Simulation summary

BiScGe2Te6 (R3, no. 146), temperature: 600, bands: hse06, carriers: electrons, doping: 19
functional: strained cells' stresses (r2SCAN+rVV10)
P-wave modulus M as provided to AMSET: 46 GPa

PtGeO4 (Cmmm)
functional: hybrid DFT (HSE06)
calculated electronic band gap: 1.2 eV

RuBe3AlB (R3m, no. 160)
functional: hybrid DFT (HSE06)
calculated min. direct gap: 1.58 eV
calculated band gap in the presence of spin-orbit coupling: 1.00 eV

NaPd3Hg4Tl (P6/mmm), element: Na
functional: a learned potential, harmonic, on a structure that the potential relaxed and DFT didn't
minimum optical mode frequency at Γ from a machine-learning force field (MLFF, imaginary modes negative): 33 cm⁻¹
highest zone-centre mode wavenumber from an ML force field neglecting LO/TO splitting: 231 cm⁻¹
lowest cell-doubling zone-boundary phonon frequency (MLIP, imaginary modes shown as negative): 10 cm⁻¹
wavenumber of the largest imaginary mode from a machine-learned force field (written as negative, 0 if absent): 0 cm⁻¹
maximum phonon frequency (machine-learning potential): 231 cm⁻¹
mean phonon frequency ⟨ω⟩ (MLIP): 96 cm⁻¹